Simulation summary

crystal & case & theory & remark & ¹⁷O quadrupolar coupling constant C_Q [MHz] \\
\hline
amorphous InGaZnO$_{4}$ quenched at 270 K/ps & O atom (bonded to 2 Ga and 1 Zn at 1.84 to 1.99 Å), defect-free, quenched sample 8 & r2SCAN with semicore states & such values missed their lab check; a learned potential made the glass & 4.35 \\